Calculations on CuCo3Ni2S8 [R3m, No. 160] with r2SCAN yield a density of states within about 0.4 eV of the Fermi level of 0.450 states/eV per atom.
Calculations on a neutral Sn interstitial in Ag12InSn3 [P4/mmm, No. 123] (32-atom simulation cell) with PBEsol yield a density of states within about 0.4 eV of the Fermi level of 0.312 states/eV per atom.
Calculations on a Si-for-As substitution in ScAsTe [P4/nmm, No. 129] (on 1 of 8 sublattice sites) with r²SCAN+SOC yield a density of states within about 0.4 eV of the Fermi level of 0.301 states/eV per atom.
Calculations on Sb substituting for Nb in Ta2NbMoSe8 [P-6m2] (1 in 4) with optB86b-vdW (remark: doubtful: the cells may differ in a second way, such as a distortion that only some of them made, so their differences needn't come from the stated change) yield a density of states within about 0.4 eV of the Fermi level of 0.493 states/eV per atom.
Calculations on a neutral N vacancy (next to 2 Hf and 3 Zr) in Hf4Zr3N8 [C2/m] (30-atom cell) with PBEsol yield a density of states within about 0.4 eV of the Fermi level of 0.236 states/eV per atom.
Calculations on Al substituting for Zn in Y2Rh2Zn [Immm] (25% Al) with HISS yield a density of states within about 0.4 eV of the Fermi level of 0.353 states/eV per atom.
Calculations on Pd substituting for Co (next to 8 Co) in Co3Ga [Fm-3m] (1 in 24) with r2SCAN yield a density of states within about 0.4 eV of the Fermi level of 0.869 states/eV per atom, a spin polarisation near the Fermi level of -64.38 %, a net spin moment of the cell of 37.91 μB and a largest spin moment on one atom of 2.115 μB.
With HSE06, we obtain for a Tl-for-Ga substitution in InGa4Bi [F-43m, No. 216] (6.25% Tl-doped) a density of states within about 0.4 eV of the Fermi level of 0.368 states/eV per atom.
With rVV10, we obtain for Bi2Te3-type indium(III) telluride a density of states within about 0.4 eV of the Fermi level of 0.394 states/eV per atom.
With r2SCAN, we obtain for the neutral Al vacancy (site 2 of 3) in Ga2Al3N4P [R3m, No. 160] (30-atom simulation cell) a density of states within about 0.4 eV of the Fermi level of 0.065 states/eV per atom.
With HSE06, we obtain for the neutral La vacancy in La2PdZn4Ga3 [P-4m2, No. 115] (30-atom simulation cell) a density of states within about 0.4 eV of the Fermi level of 0.337 states/eV per atom.
With vdW-DF3-opt1, we obtain for Ca2Ir4Ga3Al [P-4m2] a density of states within about 0.4 eV of the Fermi level of 0.389 states/eV per atom.
Calculations on the neutral In vacancy (site 5 of 8) in In8N7As [Pm, No. 6] (32-atom simulation cell) with HSE06 (remark: doubtful: the cell, or its vacuum, may be too small for this result) yield a density of states within about 0.4 eV of the Fermi level of 0.087 states/eV per atom.
Calculations on N substituting for O (5-fold site) in Ba2SmCu3O6 [P4/mmm] (1 in 24) with PBEsol yield a density of states within about 0.4 eV of the Fermi level of 0.750 states/eV per atom, a spin polarisation near the Fermi level of 50.14 %, a net spin moment of the cell of 20.64 μB and a largest spin moment on one atom of 4.965 μB.
Calculations on Sc5PtPd2 [Fmmm, No. 69] with HSE06 yield a density of states within about 0.4 eV of the Fermi level of 0.782 states/eV per atom.
With HSE06+D3(BJ), we obtain for a Ga-for-Nb substitution (next to 3 S and 3 Se) in Nb2Sn2S7Se [P3m1, No. 156] (on 1 of 6 sublattice sites) a density of states within about 0.4 eV of the Fermi level of 0.203 states/eV per atom.